cubic intermetallic TiNi2 in Fd-3m, no. 227 (cell parameters taken from TiMo2) was studied in vdW-DF-C09, where its N(E) within ~0.2 eV of E_F equals 1.697 states/eV per atom, its spin polarisation of the electronic states near the Fermi level equals 41.09 % and its largest on-site spin moment equals 0.705 μB.
orthorhombic Mg3YTe4 (magnesium yttrium telluride) in Cmmm, no. 65 was studied in GGA-PBEsol, where its N(E) within ~0.2 eV of E_F equals 0.366 states/eV per atom.
Within r2SCAN-L, trigonal NbPt2SSe5 in P3m1, no. 156 is found to have a N(E) within ~0.2 eV of E_F of 0.290 states/eV per atom.
tetragonal DyCuNiGe2 (dysprosium copper nickel germanide) in I-4m2, no. 119 was studied in rMS-RPBEl, where its N(E) within ~0.2 eV of E_F equals 1.251 states/eV per atom, its spin polarisation of the electronic states near the Fermi level equals -68.40 % and its largest on-site spin moment equals 4.646 μB.
Within AM05, tetragonal ordered PbTe0.5Se0.5 in P4/mmm, no. 123 is found to have a N(E) within ~0.2 eV of E_F of 0.698 states/eV per atom.
Within r²SCAN, monoclinic intermetallic Fe3PtNi4 in C2/m, no. 12 ((010) biaxial strain, ε = -4.5%) is found to have a N(E) within ~0.2 eV of E_F of 0.557 states/eV per atom, a spin polarisation of the electronic states near the Fermi level of -49.93 % and a largest on-site spin moment of 3.002 μB.
tetragonal CrCuGa2Ir2Ti2 in P-4m2, no. 115 ([100] axis strained uniaxially by +1.5%) was studied in r²SCAN, where its N(E) within ~0.2 eV of E_F equals 0.412 states/eV per atom, its spin polarisation of the electronic states near the Fermi level equals -23.99 % and its largest on-site spin moment equals 2.053 μB.
orthorhombic RuCoNiSi6 (ruthenium cobalt nickel silicide) in Imm2, no. 44 was studied in r²SCAN, where its N(E) within ~0.2 eV of E_F equals 0.309 states/eV per atom.
cubic Pd in Fm-3m, no. 225 was studied in LAK, where its N(E) within ~0.2 eV of E_F equals 2.348 states/eV per atom and its mean Fermi velocity ⟨v_F⟩ equals 2.578 10⁵ m/s.
orthorhombic intermetallic NiRu3Co2 in Amm2, no. 38 (+4.5% (100) biaxial strain, out-of-plane dimension fixed) was studied in GGA-PBEsol, where its N(E) within ~0.2 eV of E_F equals 1.341 states/eV per atom, its spin polarisation of the electronic states near the Fermi level equals -8.31 %, its largest on-site spin moment equals 1.431 μB, its strain-induced change in total energy equals 84.97 meV/atom and its average of the two in-plane principal stresses (tension taken as positive) equals 22.69 GPa.
Within r²SCAN, rhombohedral LaY2B6 (lanthanum yttrium boride) in R-3m, no. 166 is found to have a N(E) within ~0.2 eV of E_F of 0.421 states/eV per atom.
Within GGA-PBEsol, cubic K3MoSe4 (potassium molybdenum selenide) in I-43m, no. 217 is found to have a N(E) within ~0.2 eV of E_F of 0.535 states/eV per atom, a spin polarisation of the electronic states near the Fermi level of 59.45 % and a largest on-site spin moment of 0.597 μB.
Within GGA-PBEsol, tetragonal Cd3PbS3Se in P4/mmm, no. 123 is found to have a N(E) within ~0.2 eV of E_F of 0.147 states/eV per atom.
tetragonal intermetallic Mo3Pd2 in I4/mmm, no. 139 was studied in GGA-PBEsol, where its N(E) within ~0.2 eV of E_F equals 0.918 states/eV per atom.
orthorhombic GeMoSi2Ti4 in Imm2, no. 44 was studied in AM05, where its N(E) within ~0.2 eV of E_F equals 0.655 states/eV per atom.
Within r²SCAN, orthorhombic YNi2P2 (yttrium nickel phosphide) in Fddd, no. 70 is found to have a N(E) within ~0.2 eV of E_F of 0.343 states/eV per atom.